- reaction 1/2 [ScBr3]2(g) + 5/2 SiH3N(CH3)2(g) → ScSi(s) + 5/2 CH3NCH2(g) + 3/2 SiBr2(g) + 5 H2(g): RPBE//rev-vdW-DF2 (remark: this method missed its lab check, putting depositions too far uphill) reaction energy (electronic) 6.35 eV, Gibbs free energy of reaction at 200 °C and 1 bar partial pressure of each gas 2.05 eV, Gibbs free energy of reaction at 300 °C and 1 bar partial pressure of each gas 1.30 eV, Gibbs free energy of reaction at 400 °C and 1 bar partial pressure of each gas 0.53 eV